DFT results

Pb3CdS2Se2 (R-3m), (10-10) surface plane, d_slab = 6.0 Å by N12 -> theoretical lowest direct bandgap 0.758 eV
Ga6PAs2Sb3 (P3m1), neutral H interstitial, 36-atom cell, from the pure elements by PET-OMat-S (machine-learned potential) -> defect formation enthalpy ΔH_f 1.05 eV